tetragonal Sr₂Pt₃AgSn₄ in P4̄m2, No. 115, neutral silver-on-platinum antisite defect (AgPt) (4-fold site), simulation box of 30 atoms | GGA-PBEsol | density of states within about 0.4 eV of the Fermi level: 0.434 states/eV per atom
hexagonal TiNbSi in P6̄2m, No. 189 | DFT-LDA (remark: doubtful: it includes the strain energy of another functional's geometry) | energy of formation: -0.7 eV per atom
cubic Cs₂SrCdCl₆ in Fm3̄m, No. 225, neutral interstitial strontium (Srᵢ), simulation box of 30 atoms | GGA-PBEsol | theoretical widest gap near the Fermi level: 3.765 eV | theoretical gap between filled and empty levels: 0.000 eV
(1 1 0) tetragonal AgIn₅ surface in P4/mmm, No. 123, 9.2 Å slab | DFT-LDA (remark: doubtful: it includes the strain energy of another functional's geometry) | surface energy: 0.6 J/m²
(0 0 1) orthorhombic VOF surface in Pnma, No. 62, 10.3 Å slab | r²SCAN | net moment: 0.7 μB per atom
(0 1 0) orthorhombic TaNbWSi₆ surface in Fmm2, No. 42, 8.0 Å slab | GGA-PBEsol (remark: doubtful) | density of states within about 0.2 eV of the Fermi level: 0.511 states/eV per atom
(1 1 0) tetragonal MnFe₂CoNi₂ surface in P4/mmm, No. 123, 6.9 Å slab | r²SCAN (remark: doubtful: it includes the strain energy of another functional's geometry) | surface energy: 1.9 J/m²
(101̄0) hexagonal MgCu₂In surface in P6₃/mmc, No. 194, 11.3 Å slab | mBEEF | work function: 4.0 eV
(1 1 0) cubic MgAgSn surface in F4̄3m, No. 216, 13.7 Å slab | r²SCAN | density of states within about 0.2 eV of the Fermi level: 0.477 states/eV per atom
(1 1 0) tetragonal WFe₂Al surface in P4/mmm, No. 123, 12.1 Å slab | HSEsol | work function: 4.9 eV
KYO2 in P63/mmc, (11-20) surface, 8.6 Å film | r²SCAN+D3(BJ) | surface energy: 1.4 J/m²
monoclinic CaCuAuSiSe₄ in C2, No. 5 | GGA-PBEsol | density: 5.928 g/cm³ | mean distance to the nearest neighbour: 2.420 Å | lattice constant a: 9.495 Å | lattice constant b: 7.507 Å | lattice constant c: 6.715 Å | β of the conventional cell: 131.0 °